amorphous SiO2 film surface with an areal OH density of 4.1/nm², reaction O-[C4H12NSi]* + MoOCl4 → O-MoCl4(O[C4H12NSi])* at a full inhibitor layer of bis(dimethylamino)dimethylsilane (bound by SiMe2(NMe2)2 + H* → SiC4H12N* + C2H7N; 2.1 per nm²), less one molecule per cell,, 1.45 nm² cell / HSE06-D3(BJ)//r2SCAN+rVV10 (remark: not checked against measurements; its electronic state is in doubt; one patch of a glass that a learned potential made; the reference layer relaxed to a lower form; the slab has a lower form) / transition-state energy (relative to the separated reactants): 1.83 eV
amorphous Al2O3 film surface with an areal OH density of 7.2/nm², reaction O-H* + HfCl4 → O-HfCl3* + HCl at a full inhibitor layer of butylphosphonic acid (bound by BuPO3H2 + OH* → PC4H10O3* + H2O; 5.4 per nm²), less one molecule per cell,, 1.11 nm² cell / r2SCAN+rVV10 (remark: not checked against measurements; from a constrained structure, not a true saddle; one patch of a glass that a learned potential made; the products lie above the transition state; the reference layer relaxed to a lower form; the slab has a lower form; the top may be a constrained point on the way into the layer) / transition-state energy (relative to the separated reactants): -0.31 eV / shift of the transition-state energy by the inhibitor (inhibited less uninhibited surface, each at its best site): 1.38 eV